Calculated properties

## amorphous SiO2 with 4.1 OH/nm², band of the Si-O stretch of OH bonded to Si (mixed with the bend of OH bonded to Si; one mode per cell) at the reacting site after the step O-H* + Si(nPr)Cl3 → O-Si(nPr)Cl2* + HCl, in-plane cell area of 1.5 nm²
rev-vdW-DF2 results
remark: such values missed their lab check in r2SCAN+rVV10; one small patch, and a learned potential made the glass; the product may have lower forms
ν̃_harm: 883 cm⁻¹

## polar orthorhombic (Pca21) ZrO2 with Ti on 6.25% of the cation sites, (001) film at -2% biaxial strain, one quasi-random Zr30Ti2O64 cell, uniform polarization reversal through the tetragonal structure
DFT (LDA) results
remark: not checked against measurements
energy barrier to polarisation reversal, ΔE_b: 41.8 meV per formula unit
reaction energy of polarization switching, E_final − E_initial, without dopant rearrangement: 2.6 meV per formula unit
spontaneous polarization P_s (half the switched charge along c): 63.2 μC cm⁻²